cubic Y₂ZnAl [Fm-3m], (110) slab, 5.0 Å thick film | mBEEF | DOS within ~0.2 eV of EF: 0.942 states/eV per atom